Computed values

When Mg2HgS3 (P3m1) is calculated with DFT-PBE, the electron band mass is 0.16 mₑ. We ran DFT (r2SCAN) on orthorhombic ZnGeN2 (Pna2_1) and found that its relative energy E_rel (reference: Ima2 structure) is -468.5 meV/atom.